According to PBEsol, Ga₃P₂As (space group P4̄m2) has a volume of 20.9 Å³ per atom.